First-principles data

ZrHfSSe2Te, isolated sheet by optB88-vdW (remark: doubtful: it includes the strain energy of another functional's geometry) → mixing energy relative to isostructural Hf2SSe2Te and Zr2SSe2Te sheets -1.606 meV/atom
ZrHf3S2Se4Te2, isolated sheet by PET-OMAD-S (machine-learned potential) → mixing energy relative to isostructural Hf2SSe2Te and Zr2SSe2Te sheets 0.195 meV/atom